Calculated properties

crystal & symmetry & case & method & remark & result \\
\hline
In$_{2}$Ga$_{3}$AlSb$_{6}$ & P-4m2 & Tl-for-In substitution, 25% Tl-doped & HSE & - & computed largest E$_{g}$ near the Fermi energy 0.455 eV; computed highest occupied to lowest unoccupied eigenvalue gap 0.455 eV \\
Ba$_{2}$CdS$_{3}$ & Pnma & Sr-for-Ba substitution (10-fold site), 1 of 16 replaced & vdW-DF3-opt1 & doubtful: it includes the strain energy of another functional's geometry & substitution energy 0.19 eV \\